Task: estimate the r2SCAN+rVV10 shifted to the HSE06 gap result for alpha-Hg3S2Cl2 [I213].
Answer: refractive index at long wavelengths 2.26, electronic permittivity 5.13, refractive index at 589 nm 2.37, Abbe number 16, onset of direct absorption at 1 per μm 3.54 eV and calculated onset above band gap 0.39 eV

Q: What does r2SCAN+rVV10 shifted to the HSE06 gap give for Fr3Bi2Cl9 [P-3m1]?
A: The refractive index at long wavelengths is 1.92, the electronic permittivity is 3.71, the refractive index at 589 nm is 1.99, the birefringence at long wavelengths is 0.001, the birefringence at 589 nm is 0.002 and the Abbe number is 18.

Task: estimate the r2SCAN shifted to the HSE06 gap result for tetragonal Li2SrSiS4 [I-42m].
Answer: refractive index at long wavelengths 2.10, electronic permittivity 4.41, refractive index at 589 nm 2.16, birefringence at long wavelengths 0.010, birefringence at 589 nm 0.012 and Abbe number 25

Task: estimate the r2SCAN+U shifted to the HSE06 gap result for monoclinic GaVF4 (gallium vanadium fluoride) [C2/c].
Answer: refractive index at long wavelengths 1.83, electronic permittivity 3.33, refractive index at 589 nm 1.94, birefringence at long wavelengths 0.071, birefringence at 589 nm 0.117 and onset of direct absorption at 1 per μm 2.56 eV

Q: What does r2SCAN+rVV10 shifted to the HSE06 gap give for C14H26MgO20S2 [P-1]?
A: The refractive index at long wavelengths is 1.65, the electronic permittivity is 2.73, the refractive index at 589 nm is 1.69, the birefringence at long wavelengths is 0.270, the birefringence at 589 nm is 0.309 and the Abbe number is 24.

Q: What does r2SCAN+rVV10 shifted to the HSE06 gap give for tetragonal Mg2AuAlSe4 (magnesium gold aluminum selenide) [I-42m]?
A: The refractive index at long wavelengths is 2.38, the electronic permittivity is 5.68, the refractive index at 589 nm is 2.57, the birefringence at long wavelengths is 0.090, the birefringence at 589 nm is 0.115 and the onset of direct absorption at 1 per μm is 2.43 eV.

Q: What does r2SCAN shifted to the HSE06 gap + SOC give for cubic Tl4CdU3O12 (thallium cadmium uranium oxide) [Im-3m]?
A: The refractive index at long wavelengths is 2.32, the electronic permittivity is 5.36, the refractive index at 589 nm is 2.42, the Abbe number is 15, the onset of direct absorption at 1 per μm is 3.09 eV and the calculated onset above band gap is 0.42 eV.

Task: estimate the r2SCAN shifted to the HSE06 gap result for orthorhombic Cd2PaPuO8 (cadmium protactinium plutonium oxide) [Cmmm].
Answer: refractive index at long wavelengths 2.25, electronic permittivity 5.08, refractive index at 589 nm 2.40, birefringence at long wavelengths 0.290, birefringence at 589 nm 0.356 and onset of direct absorption at 1 per μm 2.76 eV